formula & symmetry & system & functional & remark & result \\
\hline
Pb2Sb2O5 & P-3m1 & - & LDA & doubtful: it includes the strain energy of another functional's geometry & heat of formation -1.09 eV/atom \\
IrCo3Si4 & Pm & - & r2SCAN & - & calculated energy gap 0.00 eV \\
HfTaTe4 & P2/m & - & rev-vdW-DF2 & - & ρ 8.578 g/cc; avg. NN distance rNN 2.827 angstrom; a-axis lattice constant 6.575 angstrom; lattice parameter b 3.795 angstrom; unit-cell edge length c 6.749 angstrom; ∠(a, c) of the conventional cell 90.12 deg \\
SrCa3Fe2O6 & Cm & - & PBE+U & - & cell volume per atom 14.0 Å³/atom \\
NbW3Si8 & C2/m & - & MACE-MPA-0 (machine-learned potential) & - & G_VRH 179.3 GPa; Hill Young's modulus EH 441.7 GPa \\
MnFe2Co & R-3m & - & MACE-MPA-0 (machine-learned potential) & - & G_VRH 47.53 GPa; Hill Young's modulus EH 127.7 GPa; single-crystal elastic constant C11 256.9 GPa; single-crystal elastic constant C12 94.16 GPa; single-crystal elastic constant C13 50.59 GPa; single-crystal elastic constant C33 317.1 GPa \\
ordered Hf0.8Zr0.2C & I4/mmm & -0.75% biaxial strain in the (001) plane & LDA (VWN) & - & average DOS within approximately ±0.2 eV of the Fermi level 0.140 states/eV per atom \\
GeTi3O8 & P2/m & - & r2SCAN & - & electron band mass 0.81 m_e \\
Sr2TaSnO6 & P4/mmm & - & r2SCAN & - & average DOS within approximately ±0.2 eV of the Fermi level 0.117 states/eV per atom \\
Cd3SSe2 & Cm & -1% uniaxial strain along [001] & MACE-MPA-0 (machine-learned potential) & - & elastic strain energy 0.521 meV atom⁻¹; uniaxial stress σ (positive in tension) -0.575 GPa \\
ordered Si0.5Ge0.25Sn0.25 & P-4m2 & -1% uniaxial strain along [001] & GW (G0W0@PBE) & - & calculated energy gap 0.61 eV \\
ZrGeO4 & P-4m2 & - & PBE & - & calculated min. direct gap 1.023 eV \\
Cs2HgBiF6 & Fm-3m & at 4 GPa & PBEsol & - & N(EF) 0.324 states/eV per atom \\
In2NAs & P3m1 & - & PBEsol & - & average DOS within approximately ±0.2 eV of the Fermi level 0.195 states/eV per atom \\
YScN2 & P4/mmm & - & PBE & - & a-axis lattice constant 3.349 angstrom; unit-cell edge length c 4.722 angstrom; ρ 5.076 g/cc; avg. NN distance rNN 2.361 angstrom; minimum first-shell coordination distance d_min of N 2.361 angstrom; largest N–ligand distance in the first coordination shell 2.368 angstrom \\
VPt3S8 & P2/m & - & PBE+D3(BJ) & - & heat of formation -0.53 eV/atom \\